Computed values

## 3C-SiC (space group F-43m), Al on Si's site next to a vacancy of C, in its lowest form at each charge
HSE06 results
remark: not checked against measurements
lowest principal value of the elastic dipole (positive if it expands the crystal) (charge +1, Fermi level at the valence band top): 0.4 eV
middle principal value of the elastic dipole (positive if it expands the crystal) (charge +1, Fermi level at the valence band top): 3.1 eV
highest principal value of the elastic dipole (positive if it expands the crystal) (charge +1, Fermi level at the valence band top): 3.1 eV

## wurtzite GaN (space group P63mc), F on N's site next to In on Ga's site, in its lowest form at each charge
HSE06 results
remark: not checked against measurements
lowest principal value of the elastic dipole (positive if it expands the crystal) (charge 0): 7.2 eV
middle principal value of the elastic dipole (positive if it expands the crystal) (charge 0): 15.9 eV
highest principal value of the elastic dipole (positive if it expands the crystal) (charge 0): 18.4 eV

## alpha-alumina (space group R-3c), point defect C_{i}, charge-state-specific ground-state geometry
r²SCAN results
remark: a doubtful state; the supercell may bias an open shell's anisotropy; not checked against measurements
lowest principal value of the elastic dipole (positive if it expands the crystal) (charge -1, Fermi level at the valence band top): 6.7 eV
middle principal value of the elastic dipole (positive if it expands the crystal) (charge -1, Fermi level at the valence band top): 21.8 eV
highest principal value of the elastic dipole (positive if it expands the crystal) (charge -1, Fermi level at the valence band top): 34.0 eV

## rutile germanium dioxide (space group P4_2/mnm), point defect Hg_{Ge}, charge-state-specific ground-state geometry
DD-r²SCAN results
remark: the supercell may bias an open shell's anisotropy; not checked against measurements
lowest principal value of the elastic dipole (positive if it expands the crystal) (charge 0): 14.8 eV
middle principal value of the elastic dipole (positive if it expands the crystal) (charge 0): 19.4 eV
highest principal value of the elastic dipole (positive if it expands the crystal) (charge 0): 26.7 eV

## monoclinic hafnium oxide (space group P2_1/c), Ca_{Hf}-H_{i}, charge-state-specific ground-state geometry
r²SCAN results
remark: not checked against measurements
lowest principal value of the elastic dipole (positive if it expands the crystal) (charge -1, Fermi level at the valence band top): 6.4 eV
middle principal value of the elastic dipole (positive if it expands the crystal) (charge -1, Fermi level at the valence band top): 8.3 eV
highest principal value of the elastic dipole (positive if it expands the crystal) (charge -1, Fermi level at the valence band top): 17.1 eV

## w-aluminum nitride, S_{N}-Si_{Al}, charge-state-specific ground-state geometry
DD-r²SCAN results
remark: not checked against measurements
lowest principal value of the elastic dipole (positive if it expands the crystal) (charge 0): 13.4 eV
middle principal value of the elastic dipole (positive if it expands the crystal) (charge 0): 17.7 eV
highest principal value of the elastic dipole (positive if it expands the crystal) (charge 0): 22.8 eV

## silicon-I, Pt_{Si}-H_{i}, charge-state-specific ground-state geometry
DD-r²SCAN results
lowest principal value of the elastic dipole (positive if it expands the crystal) (charge +1, Fermi level at the valence band top): -3.9 eV
middle principal value of the elastic dipole (positive if it expands the crystal) (charge +1, Fermi level at the valence band top): -3.7 eV
highest principal value of the elastic dipole (positive if it expands the crystal) (charge +1, Fermi level at the valence band top): 9.7 eV

## quartz (silica) (space group P3_221), S_{O}-Zr_{Si}, charge-state-specific ground-state geometry
HSE06 results
remark: depends on the cell's size; not checked against measurements
lowest principal value of the elastic dipole (positive if it expands the crystal) (charge +2, Fermi level at the valence band top): -14.2 eV
middle principal value of the elastic dipole (positive if it expands the crystal) (charge +2, Fermi level at the valence band top): 2.2 eV
highest principal value of the elastic dipole (positive if it expands the crystal) (charge +2, Fermi level at the valence band top): 18.6 eV

## monoclinic zirconia, Ga_{Zr}-V_{O}, charge-state-specific ground-state geometry
DD-r²SCAN results
remark: not checked against measurements
lowest principal value of the elastic dipole (positive if it expands the crystal) (charge +1, Fermi level at the valence band top): -12.4 eV
middle principal value of the elastic dipole (positive if it expands the crystal) (charge +1, Fermi level at the valence band top): -6.7 eV
highest principal value of the elastic dipole (positive if it expands the crystal) (charge +1, Fermi level at the valence band top): 0.5 eV

## ordered Hf0.5Zr0.5O2 (space group Pc), Sc_{Hf}-Y_{Zr}, ordered alloy, ground-state structure in each charge state
HSE06 results
remark: not checked against measurements
lowest principal value of the elastic dipole (positive if it expands the crystal) (charge 0): 7.6 eV
middle principal value of the elastic dipole (positive if it expands the crystal) (charge 0): 17.2 eV
highest principal value of the elastic dipole (positive if it expands the crystal) (charge 0): 20.0 eV

## zinc-blende InP (space group F-43m), O on P's site next to Si on In's site, in its lowest form at each charge
HSE06 results
lowest principal value of the elastic dipole (positive if it expands the crystal) (charge 0): -19.9 eV
middle principal value of the elastic dipole (positive if it expands the crystal) (charge 0): -17.8 eV
highest principal value of the elastic dipole (positive if it expands the crystal) (charge 0): -5.3 eV

## zinc-blende GaAs (space group F-43m), Cu on Ga's site next to Ga on As's site, in its lowest form at each charge
DD-r²SCAN results
lowest principal value of the elastic dipole (positive if it expands the crystal) (charge -2, Fermi level at the valence band top): -8.7 eV
middle principal value of the elastic dipole (positive if it expands the crystal) (charge -2, Fermi level at the valence band top): 4.5 eV
highest principal value of the elastic dipole (positive if it expands the crystal) (charge -2, Fermi level at the valence band top): 4.5 eV

## zircon-type hafnium silicate, Al_{Si}-Ti_{Hf}, charge-state-specific ground-state geometry
HSEsol results
remark: the supercell may bias an open shell's anisotropy; not checked against measurements
lowest principal value of the elastic dipole (positive if it expands the crystal) (charge +1, Fermi level at the valence band top): -6.8 eV
middle principal value of the elastic dipole (positive if it expands the crystal) (charge +1, Fermi level at the valence band top): -1.7 eV
highest principal value of the elastic dipole (positive if it expands the crystal) (charge +1, Fermi level at the valence band top): 4.6 eV

## zinc-blende GaP (space group F-43m), Cd on Ga's site next to S on P's site, in its lowest form at each charge
DD-r²SCAN results
remark: not checked against measurements
lowest principal value of the elastic dipole (positive if it expands the crystal) (charge 0): 4.7 eV
middle principal value of the elastic dipole (positive if it expands the crystal) (charge 0): 5.6 eV
highest principal value of the elastic dipole (positive if it expands the crystal) (charge 0): 5.6 eV